Calculated properties

crystal	case	theory	remark	base-10 logarithm of the uptake rate on Mo(110) relative to SiO$_2$ at 250 °C	base-10 logarithm of the uptake rate on Mo(110) relative to SiO$_2$ at 350 °C
bare Mo(110) versus amorphous SiO2 with 4.1 OH per nm²	initial uptake of Hf(NO3)4 with no inhibitor, precursor at 10 Pa	transition-state theory on optB88-vdW//r2SCAN+rVV10 (no better than guessing on published processes)	r2SCAN+rVV10 missed its lab check on sticking probabilities; first steps on ideal surfaces, not a film's selectivity; one patch of a glass that a learned potential made; the slab has a lower form; this approach missed its lab check on selectivity; uptake on Mo(110) may be too high	2.4	3.0